1. gas-phase reaction Mo(N(CH3)2)4 + Si(NH2)4 → Mo(NHSi(NH2)3)(N(CH3)2)3 + HN(CH3)2, second reactant: a molecular model of an amino group; surface modeled: silicon nitride: transition-state theory with Eckart tunneling on ωB97M-V//ωB97X-D3(BJ) (remark: not checked against measurements; another of the model's groups binds in the highest saddle, which may lie too low) log10 of the reaction probability per collision (100 °C, high-pressure limit) -10.6, log10 of the reaction probability per collision (200 °C, high-pressure limit) -9.8, log10 of the reaction probability per collision (300 °C, high-pressure limit) -9.3, log10 of the reaction probability per collision (400 °C, high-pressure limit) -8.8
2. gas-phase ligand exchange Ir(cod)Cp + AlH3 → IrH(cod) + AlH2Cp, cod: 1,5-cyclooctadiene: transition-state theory with Eckart tunneling on ωB97M-V//ωB97X-D3(BJ) (remark: not checked against measurements; in ωB97M-V at 300 °C it's limited by the products' separation, so only an upper bound; one step's saddle wasn't found in DFT) log10 of the reaction probability per collision (100 °C, high-pressure limit) -19.1, log10 of the reaction probability per collision (200 °C, high-pressure limit) -14.5, log10 of the reaction probability per collision (300 °C, high-pressure limit) -11.6, log10 of the reaction probability per collision (400 °C, high-pressure limit) -9.5
3. oxidative addition of HCl to Ir(hfac)(CO)$_2$ in the gas phase, giving IrH(hfac)Cl(CO)$_2$, hfac: hexafluoroacetylacetonate: transition-state theory with Eckart tunneling on ωB97M-V//ωB97X-D3(BJ) (remark: this method missed its lab check on rates; may be far slower at low pressure) log10 of the reaction probability per collision (100 °C, high-pressure limit) -15.2, log10 of the reaction probability per collision (200 °C, high-pressure limit) -12.9, log10 of the reaction probability per collision (300 °C, high-pressure limit) -11.3, log10 of the reaction probability per collision (400 °C, high-pressure limit) -10.2
4. gas-phase silylation Mo((CH3)3CN)2Cl2 + Si2H6 → Mo((CH3)3CN)2(SiH3)Cl + SiH3Cl: transition-state theory with Eckart tunneling on ωB97M-V//ωB97X-D3(BJ) (remark: not checked against measurements) log10 of the reaction probability per collision (100 °C, high-pressure limit) -23.2, log10 of the reaction probability per collision (200 °C, high-pressure limit) -19.7, log10 of the reaction probability per collision (300 °C, high-pressure limit) -17.4, log10 of the reaction probability per collision (400 °C, high-pressure limit) -15.7
5. gas-phase protolysis Mo(CH2CHCH2)Cp(CO)2 + (CH3)3CNH2 → Mo((CH3)3CNH)Cp(CO)2 + CH3CHCH2: transition-state theory with Eckart tunneling on ωB97M-V//ωB97X-D3(BJ) (remark: this method missed its lab check on rates) log10 of the reaction probability per collision (100 °C, high-pressure limit) -24.5, log10 of the reaction probability per collision (200 °C, high-pressure limit) -20.7, log10 of the reaction probability per collision (300 °C, high-pressure limit) -18.2, log10 of the reaction probability per collision (400 °C, high-pressure limit) -16.4
6. the gas-phase addition MoOCl3 + SiH2Cl2 → Mo(SiH2ClO)Cl4: transition-state theory with Eckart tunneling on ωB97M-V//ωB97X-D3(BJ) (remark: not checked against measurements; may be far slower at low pressure) log10 of the reaction probability per collision (100 °C, high-pressure limit) -14.9, log10 of the reaction probability per collision (200 °C, high-pressure limit) -13.1, log10 of the reaction probability per collision (300 °C, high-pressure limit) -11.9, log10 of the reaction probability per collision (400 °C, high-pressure limit) -11.1
7. gas-phase ligand exchange Rh(C2H4)2(acac) + SiH2Cl2 → Rh(C2H4)2Cl + SiH2ClOC(CH3)(CHC(CH3)(O)), acac: acetylacetonate: transition-state theory with Eckart tunneling on ωB97M-V//ωB97X-D3(BJ) (remark: not checked against measurements) log10 of the reaction probability per collision (100 °C, high-pressure limit) -14.1, log10 of the reaction probability per collision (200 °C, high-pressure limit) -12.4, log10 of the reaction probability per collision (300 °C, high-pressure limit) -11.3, log10 of the reaction probability per collision (400 °C, high-pressure limit) -10.5
8. metathesis reaction WBr5 + GeH4 → WHBr4 + GeH3Br in the gas phase: transition-state theory with Eckart tunneling on ωB97M-V//ωB97X-D3(BJ) (remark: not checked against measurements; strong spin-orbit coupling is left out) log10 of the reaction probability per collision (100 °C, high-pressure limit) -13.2, log10 of the reaction probability per collision (200 °C, high-pressure limit) -11.4, log10 of the reaction probability per collision (300 °C, high-pressure limit) -10.2, log10 of the reaction probability per collision (400 °C, high-pressure limit) -9.3